DFT results

DFT-r2SCAN predicts that the (001) surface plane of MnGa2 in P-1 has an E_surf of 0.9 J m⁻².
DFT-r2SCAN gives the (012) surface of WCoP in Pnma (no spin) an E_surf of 2.3 J m⁻².
r2SCAN+rVV10 predicts that the (110) surface plane of AlGeSe4 in I-42m has an E_surf of 0.1 J m⁻².
DFT-r2SCAN predicts that the (201) surface of Ca6NiAu5 in P4/mmm (no spin) has an E_surf of 0.8 J m⁻².
DFT-r2SCAN gives the (0001) surface plane of Cs2Sn2O3 in R-3m an E_surf of 0.2 J m⁻².
DFT-r2SCAN gives the (001) surface plane of La3Ta3N8 in P2_1/c an E_surf of 1.2 J m⁻².
DFT-r2SCAN gives the (210) surface plane of LiNiCuSi in F-43m (no spin) an E_surf of 1.5 J m⁻².
DFT-r2SCAN gives the (210) surface plane of Zn8Ga4TaSb3N16 in P1 (remark: may be polar) an E_surf of 1.4 J m⁻².
DFT-r2SCAN predicts that the (010) surface plane of Ba5Ge4S3 in P2_1/m has an E_surf of 0.4 J m⁻².
DFT-r2SCAN gives the (112) surface plane of kusachiite (Bi2CuO4) an E_surf of 0.6 J m⁻².
r2SCAN+rVV10 gives the (130) surface of CsCdAlTe3 in C2221 an E_surf of 0.2 J m⁻².
r2SCAN+rVV10 gives the (112) surface plane of LiMg6InTe8 in Imm2 an E_surf of 0.5 J m⁻².
DFT-r2SCAN gives the (110) surface plane of Ti2Pd2Pt in Cmcm an E_surf of 1.9 J m⁻².
DFT-r2SCAN gives the (10-1) surface of Pb15RhS32 in P1 an E_surf of 0.3 J m⁻².
DFT-r2SCAN gives the (2-1-13) surface plane of Ca3(PO4)2 in R-3 an E_surf of 0.8 J m⁻².
r2SCAN+rVV10 gives the (101) surface plane of Pt2BP7F24 in Pm an E_surf of 0.1 J m⁻².